Calculated properties

Zn5OSe4 (space group I-4m2, no. 119) / r²SCAN / average volume per atom 20.0 Å³/atom
BaCaTi2O6 (space group I4mm, no. 107) / r2SCAN+rVV10 / average volume per atom 12.3 Å³/atom